{"compound": "Al(CH₃)₂F on Al-terminated RuAl(100)", "method": "optB88-vdW//rev-vdW-DF2", "remark": "the same calculation in rev-vdW-DF2 missed its lab check", "energy of adsorption (negative = exothermic) [eV]": -1.93, "energy of formation from Al(s), CH₄(g), HF(g) and H₂(g) [eV]": -2.27}